W2Fe3Si [P6_3/mmc, #194]
functional: DFT (PBEsol)
minimum optical phonon frequency ω_min at the Γ point (imaginary modes negative): 94.77 cm⁻¹

(11-20) Ir2CoAl surface [P3m1, #156], 8.1 Å slab
functional: DFT (PBEsol)
net magnetization: 0.3 μ_B/atom

(100) Rb2MgClBr3 surface [Immm, #71], 10.0 Å slab
functional: HSE12+SOC
remark: doubtful: it includes the strain energy of another functional's geometry
γ_surf: 0.2 J m⁻²

hcp Co [P63/mmc], (0001) surface, 13.9 Å film
functional: DFT-LDA
calculated band gap: 0.0 eV
lab value: bulk Co (P63/mmc): band gap = 0 eV (a metal, no gap)